We ran LDA on a neutral vacant arsenic site (Va_As) (site 3 of 5) in monoclinic In₄Ga₂PAs₅ in Pm, #6 (pure-element reservoirs, 24-atom supercell) (remark: doubtful: it includes the strain energy of another functional's geometry) and found that its defect formation energy is 2.55 eV.